{"compound": "MgO(100) (Fm3̄m) contacted by ErMg(100) (Pm3̄m)", "method": "r2SCAN+rVV10 with HSE06 band edges", "remark": "this method failed a lab check: a barrier's change between two metals on one substrate; 4f levels left out", "n-type SBH [eV]": 1.59, "p-type SBH [eV]": 5.11}
{"compound": "P63/mmc MoSe2(0001) on Pbcm PbO(100)", "method": "r2SCAN+rVV10", "work of separation [J/m^2]": 0.35, "smallest cross-interface atomic separation [angstrom]": 3.70, "interface dipole barrier [eV]": 0.21}
{"compound": "MgO(100) (Fm3̄m) on a CoCr₂O₄(100) (Fd3̄m) substrate", "method": "r2SCAN+rVV10 with HSE06 band edges", "valence band offset of the film with respect to the substrate [eV]": -0.19, "conduction band offset of the film with respect to the substrate [eV]": 2.65}
{"compound": "film of a-Ca₂Ga₂O₅ on 4H-SiC", "method": "dielectric-dependent PBE0", "remark": "a learned potential made the glass", "theoretical gate dielectric bandgap [eV]": 5.320}
{"compound": "Pd₅B₂(201) (C2/c)/TeO₂(101) (P4₁2₁2) stack", "method": "r2SCAN+rVV10", "remark": "this method failed a lab check: work of separation", "work of separation [J/m^2]": 1.33}
{"compound": "Ta3W on amorphous Al2O3", "method": "r2SCAN with HSE06 band edges", "remark": "a learned potential made the glass; doubtful", "p-type SBH [eV]": 4.51}
{"compound": "Bi₂TeO₆(110) (Cmce)/InI(111) (Cmcm) stack", "method": "r2SCAN+rVV10", "work of separation [J/m^2]": 0.82, "smallest cross-interface atomic separation [angstrom]": 2.02, "interface dipole barrier [eV]": -0.12}
{"compound": "Ca₂V₂O₇(001) (P1̄)/MoSe₂(0001) (P6₃/mmc) stack", "method": "r2SCAN+rVV10", "work of separation [J/m^2]": 0.35, "smallest cross-interface atomic separation [angstrom]": 2.92, "interface dipole barrier [eV]": 0.00}
{"compound": "HfSiO₄(101) (I4₁/amd)/Cu₃TaSe₄(110) (P4̄3m) stack", "method": "r2SCAN+rVV10", "work of separation [J/m^2]": 0.78, "smallest cross-interface atomic separation [angstrom]": 1.96, "interface dipole barrier [eV]": -0.51}
{"compound": "film of a-MgO on AlGaAs₂", "method": "r²SCAN", "remark": "a learned potential made the glass; this method failed its lab check", "density of the insulating layer [g/cm^3]": 2.906, "gate dielectric optical permittivity ε_opt": 2.899}
{"compound": "crystalline PdV gate electrode on a-ZrO₂, with 2 O/nm² at the interface", "method": "r²SCAN", "remark": "a learned potential made the glass", "electrode work function (WF) after interface cleavage [eV]": 4.799, "unrelaxed interfacial separation energy per unit area [J/m^2]": 2.987}
{"compound": "TiSe₂(0001) (P3̄m1)/MoB₂(011̄2) (R3̄m) stack", "method": "r2SCAN+rVV10", "work of separation [J/m^2]": 1.39, "smallest cross-interface atomic separation [angstrom]": 2.48, "work function difference (film minus the substrate) [eV]": 1.23}